{"compound": "NbSi5C6", "space_group": "P3m1", "method": "r2SCAN meta-GGA", "V/N [A^3/atom]": 11}
{"compound": "K2Se2P2TeS", "space_group": "P1", "method": "DFT (PBEsol)", "V/N [A^3/atom]": 32}
{"compound": "chalcopyrite cadmium silicon arsenide", "method": "DFT (PBEsol)", "V/N [A^3/atom]": 24}
{"compound": "FeNiZn2", "space_group": "P4/mmm", "method": "vdW-DF", "V/N [A^3/atom]": 13}